Calculated properties

Formula	Case	Theory	Remark	Result
beta-ZrF4 (100)	reaction Zr* + 4 F* + 4 H2(g) → Zr vacancy + ZrH4(g) + 4 HF(g) at a top Zr atom (originally bonded to 6 F), 1.54 nm² cell	ωB97M-V//r²SCAN+rVV10	r2SCAN+rVV10 missed its lab check on which materials etch	overall reaction energy per atom removed 12.67 eV
vacant O site near the boundary between non-crystalline SiO2 and non-crystalline InGaZnO4 (model 2)	2.1 Å into the amorphous InGaZnO4 from interface 2, at a site bonded to 1 Ga + 2 In + 1 Zn, Fermi level at the VBM of amorphous InGaZnO4, against O2 molecules	HSE06	one site in one model; not converged with the cell's size; a lower structure may be missing; not checked against measurements	formation energy (charge +2) -2.49 eV